First-principles data

PBEsol ΔSCF on HSE06 geometries predicts that a Si atom (bonded to 1 H at 1.49 Å, 2 O at 1.63 Å and 1 Ge at 2.46 Å; bonded to the added H; 0.5 Å into the amorphous SiO2 from the Si0.75Ge0.25/SiO2 interface at the channel's upper face) at interstitial H (charge 0; spin moment 1 μB; 1.4 Å into the amorphous SiO2 from the Si0.75Ge0.25/SiO2 interface at the channel's upper face) in a stack of HfO2/SiO2/Si0.75Ge0.25(001) (channel strained to Si) (remark: atoms' shifts narrowly missed their lab check; one small model of the interface; the alloy is an ordered stand-in; the frozen core made Si's shifts 12% too large in test molecules; includes this model's interface dipole) has an initial-state contribution to the Si 2p core-level shift relative to the mean line position inside defect-free Si0.75Ge0.25 of 1.03 eV and a contribution of final-state effects to the silicon 2p XPS peak shift from the mean position inside the Si0.75Ge0.25 without the defect of 0.79 eV. PBEsol ΔSCF on HSE06 geometries gives a Si atom (bonded to 4 Si at 2.31 to 2.35 Å; 4.0 Å from the defect's centre; 4.2 Å into the Si from the interface) at a Si vacancy (charge -1; spin moment 1 μB; 0.9 Å into the Si from the interface) in a stack of SiO2 on Si(111) (remark: atoms' shifts narrowly missed their lab check; one small model of the interface; the carrier is trapped on other atoms nearby; the frozen core made Si's shifts 12% too large in test molecules; not converged with the cell's size) a silicon 2p chemical shift excluding final-state screening, referred to the average photoemission line inside the Si without the defect of -0.52 eV. PBEsol ΔSCF on HSE06 geometries gives a Si atom (bonded to 1 H at 1.48 Å, 2 O at 1.63 to 1.64 Å and 1 Si at 2.36 Å; bonded to the added H; 0.1 Å into the Si0.75Ge0.25 from the interface) at interstitial H (charge 0; spin moment 1 μB; 0.9 Å into the amorphous SiO2 from the interface) in a stack of SiO2 on Si0.75Ge0.25(001) strained to Si (remark: atoms' shifts narrowly missed their lab check; one small model of the interface; the alloy is an ordered stand-in; the frozen core made Si's shifts 12% too large in test molecules) an initial-state contribution to the Si 2p core-level shift relative to the mean line position inside defect-free Si0.75Ge0.25 of 0.87 eV and a contribution of final-state effects to the silicon 2p XPS peak shift from the mean position inside the Si0.75Ge0.25 without the defect of 0.90 eV.